Simulation summary

hexagonal BaNbO3 (#194) / GGA-PBE (remark: doubtful: it includes the strain energy of another functional's geometry) / formation energy: -2.68 eV/atom
WMoGe2Si2 (P4mm) / optB88-vdW / density of states within about 0.4 eV of the Fermi level: 0.190 states/eV per atom
Pd2Si (P-62m), (10-10) surface, 22.2 Å film / GGA-PBEsol / density of states within about 0.2 eV of the Fermi level: 0.208 states/eV per atom
trigonal HgZn2S2Se (#156) / WC (remark: doubtful: it includes the strain energy of another functional's geometry) / formation energy: -0.52 eV/atom
monoclinic YSc5N6 (#10), Y_Sc^0 (site 2 of 3), relative to the pure elements, supercell of 24 atoms / r²SCAN / formation energy: 0.93 eV
hexagonal WSTe (#187), v_W^0 (next to 6 Te), 24-atom supercell at -1.2% equibiaxial strain parallel to (0001), pure elements as reservoirs / r²SCAN (remark: doubtful: it includes the strain energy of another functional's geometry) / formation energy: 1.98 eV
orthorhombic MnNi2Ge2 (#63) / PET-OMat-S (machine-learned potential) / volume: 14.1 Å³/atom
trigonal ordered Si0.25Ge0.75O2 (#143) / GGA-PBE / formation energy: -1.85 eV/atom